Q: What does PBEsol give for tetragonal ordered Ca0.5Sr0.5O2 (I422) (in the unit cell of BaSrO4)?
A: The mean distance to the nearest neighbour is 1.908 Å and the mean distance from the Ca site to its 8 nearest neighbours is 2.698 Å.

Q: What does PBEsol give for a 2D slab of CdBi2SnS6 (cadmium bismuth tin sulfide)?
A: The mean distance to the nearest neighbour is 2.553 Å, the height between the outermost atoms is 4.404 Å, the lattice constant a is 6.553 Å and the mean distance from the Bi site to its 4 nearest neighbours is 2.755 Å.

Task: estimate the PBE result for Pb2HfSnO6 (Pmm2) (on the lattice of Pb2TiSnO6).
Answer: mean distance to the nearest neighbour 2.121 Å and mean distance from the Hf site to its 5 nearest neighbours 2.028 Å

Q: What does PBEsol give for orthorhombic intermetallic CoFe (Amm2) ((100)-plane biaxial strain: +2.4%, cell clamped out of plane)?
A: The mean distance to the nearest neighbour is 2.440 Å, the shortest distance from Co to its first shell of neighbours is 2.440 Å and the longest distance from Co to its first shell of neighbours is 2.494 Å.

Q: What does PBE give for orthorhombic Sr2Si (Pnma) ((010)-plane biaxial strain: +1.5%, cell clamped out of plane)?
A: The mean distance to the nearest neighbour is 3.250 Å, the shortest distance from Si to its first shell of neighbours is 3.227 Å and the longest distance from Si to its first shell of neighbours is 3.882 Å.

Task: estimate the PBE result for cubic Na3PSe4 (I-43m) (in the unit cell of Na3SbSe4).
Answer: mean distance to the nearest neighbour 2.564 Å and mean distance from the P site to its 4 nearest neighbours 2.249 Å

Task: estimate the PBEsol result for Cs2LiVS4 (Fddd) (+2.4% uniaxial strain along [010], other dimensions held).
Answer: mean distance to the nearest neighbour 2.523 Å, shortest distance from Cs to its first shell of neighbours 3.529 Å and longest distance from Cs to its first shell of neighbours 3.865 Å

Task: estimate the PBE result for a 2D slab of CuZnPCl (in the unit cell of MnZnPCl).
Answer: mean distance to the nearest neighbour 2.328 Å, height between the outermost atoms 3.186 Å and mean distance from the Cu site to its 4 nearest neighbours 2.401 Å

Task: estimate the PBEsol result for a sheet of CdZnBr4.
Answer: mean distance to the nearest neighbour 2.640 Å, height between the outermost atoms 3.069 Å, lattice constant a 3.830 Å, lattice constant b 6.689 Å and mean distance from the Br site to its 3 nearest neighbours 2.687 Å

Q: What does PBEsol give for SnMgO2 (P21/m) (-1.5% biaxial strain in the (001) plane, other dimensions held)?
A: The mean distance to the nearest neighbour is 2.025 Å, the shortest distance from Sn to its first shell of neighbours is 2.127 Å and the longest distance from Sn to its first shell of neighbours is 2.258 Å.

Q: What does PBEsol give for monoclinic Sn2HfGeSi2N8 (Cm) (uniaxially strained by +1.6% along [001], zero transverse strain)?
A: The mean distance to the nearest neighbour is 1.910 Å, the shortest distance from Hf to its first shell of neighbours is 2.090 Å and the longest distance from Hf to its first shell of neighbours is 2.255 Å.

Task: estimate the PBE result for B2 CoGa (Pm-3m) (on the lattice of CoAl).
Answer: mean distance to the nearest neighbour 2.469 Å and mean distance from the Ga site to its 8 nearest neighbours 2.469 Å

Task: estimate the PBEsol result for InGa4AsSb4 (R3m) (+2% biaxial strain in the (0001) plane, other dimensions held).
Answer: mean distance to the nearest neighbour 2.657 Å, shortest distance from As to its first shell of neighbours 2.633 Å and longest distance from As to its first shell of neighbours 2.649 Å

Q: What does PBEsol give for orthorhombic Ti2HfCN2 (Imm2) (uniaxially strained by +1% along [100], zero transverse strain)?
A: The mean distance to the nearest neighbour is 2.143 Å, the shortest distance from Ti to its first shell of neighbours is 2.123 Å and the longest distance from Ti to its first shell of neighbours is 2.223 Å.

Q: What does r2SCAN give for orthorhombic NbTi3O8 (niobium titanium oxide) (Pmm2) ((100)-plane biaxial strain: +4.5%, cell clamped out of plane)?
A: The mean distance to the nearest neighbour is 1.921 Å, the shortest distance from O to its first shell of neighbours is 1.852 Å and the longest distance from O to its first shell of neighbours is 2.145 Å.

Q: What does PBE give for trigonal Y2Al3BN6 (P3m1) (in the unit cell of Sc2Al3BN6)?
A: The mean distance to the nearest neighbour is 1.842 Å and the mean distance from the Y site to its 4 nearest neighbours is 2.114 Å.

Q: What does PBEsol give for tetragonal ordered Ba0.5Ca0.5CdO2 (P4/mmm) (in the unit cell of SrCaCd2O4)?
A: The mean distance to the nearest neighbour is 2.282 Å and the mean distance from the Ba site to its 8 nearest neighbours is 2.777 Å.

Q: What does PBEsol give for trigonal Al3As2Sb (P3m1) (uniaxially strained by +1.5% along [1-100], zero transverse strain)?
A: The mean distance to the nearest neighbour is 2.513 Å, the shortest distance from As to its first shell of neighbours is 2.477 Å and the longest distance from As to its first shell of neighbours is 2.525 Å.

Q: What does PBEsol give for Zr3CN2 (P-3m1) (+2.25% uniaxial strain along [1-100], other dimensions held)?
A: The mean distance to the nearest neighbour is 2.291 Å, the shortest distance from Zr to its first shell of neighbours is 2.280 Å and the longest distance from Zr to its first shell of neighbours is 2.369 Å.

Task: estimate the PBEsol result for MnTe (Cmc21) (+1.5% uniaxial strain along [010], other dimensions held).
Answer: mean distance to the nearest neighbour 2.669 Å, shortest distance from Te to its first shell of neighbours 2.669 Å and longest distance from Te to its first shell of neighbours 2.678 Å

Q: What does PBEsol give for a 2D slab of ZrSSe (in the unit cell of SnSSe)?
A: The mean distance to the nearest neighbour is 2.588 Å, the height between the outermost atoms is 3.182 Å and the mean distance from the Zr site to its 6 nearest neighbours is 2.621 Å.

Task: estimate the PBE result for a sheet of RuOCl2 (+1% biaxial strain in its plane).
Answer: mean distance to the nearest neighbour 2.132 Å, height between the outermost atoms 3.199 Å, shortest distance from Cl to its first shell of neighbours 2.409 Å and longest distance from Cl to its first shell of neighbours 2.409 Å

Task: estimate the PBEsol result for La2Zr2O7 pyrochlore (uniaxially strained by -3% along [110], zero transverse strain).
Answer: mean distance to the nearest neighbour 2.135 Å, shortest distance from O to its first shell of neighbours 2.062 Å and longest distance from O to its first shell of neighbours 2.312 Å

Q: What does PBEsol give for rhombohedral ordered GaP0.25As0.5Sb0.25 (R3m) (in the unit cell of Al4PAs2Sb)?
A: The mean distance to the nearest neighbour is 2.449 Å and the mean distance from the Ga site to its 4 nearest neighbours is 2.492 Å.

Task: estimate the PBEsol result for SiSn (Fmmm) (-3.6% biaxial strain in the (010) plane, other dimensions held).
Answer: mean distance to the nearest neighbour 2.449 Å, shortest distance from Sn to its first shell of neighbours 2.559 Å and longest distance from Sn to its first shell of neighbours 2.694 Å

Q: What does r2SCAN give for Mg3CdO4 (Pm-3m) (on the lattice of Mg3NiO4)?
A: The mean distance to the nearest neighbour is 2.091 Å and the mean distance from the Cd site to its 6 nearest neighbours is 2.091 Å.

Task: estimate the PBE result for monoclinic InAl2N3 (indium aluminum nitride) (Cm) ((100)-plane biaxial strain: +1.6%, cell clamped out of plane).
Answer: mean distance to the nearest neighbour 1.962 Å, shortest distance from Al to its first shell of neighbours 1.873 Å and longest distance from Al to its first shell of neighbours 2.006 Å

Task: estimate the PBEsol result for tetragonal SrCuZnGe2 (strontium copper zinc germanide) (I-4m2) ((001)-plane biaxial strain: +1.5%, cell clamped out of plane).
Answer: mean distance to the nearest neighbour 2.678 Å, shortest distance from Cu to its first shell of neighbours 2.527 Å and longest distance from Cu to its first shell of neighbours 2.527 Å

Q: What does PBE give for zinc blende CdTe (in the unit cell of HgTe)?
A: The mean distance to the nearest neighbour is 2.887 Å and the mean distance from the Cd site to its 4 nearest neighbours is 2.887 Å.

Q: What does r2SCAN give for orthorhombic HfNb3O8 (hafnium niobium oxide) (Immm) ((001)-plane biaxial strain: -2.4%, cell clamped out of plane)?
A: The mean distance to the nearest neighbour is 1.983 Å, the shortest distance from Nb to its first shell of neighbours is 1.944 Å and the longest distance from Nb to its first shell of neighbours is 2.128 Å.

Task: estimate the PBEsol result for rhombohedral YSc3Ga3N7 (yttrium scandium gallium nitride) (R3m) (in the unit cell of YSc3In3N7).
Answer: mean distance to the nearest neighbour 2.281 Å and mean distance from the Ga site to its 6 nearest neighbours 2.266 Å

Task: estimate the PBE result for monoclinic Nb4SiCN2 (C2/m) ((001)-plane biaxial strain: +4.5%, cell clamped out of plane).
Answer: mean distance to the nearest neighbour 2.222 Å, shortest distance from C to its first shell of neighbours 2.104 Å and longest distance from C to its first shell of neighbours 2.339 Å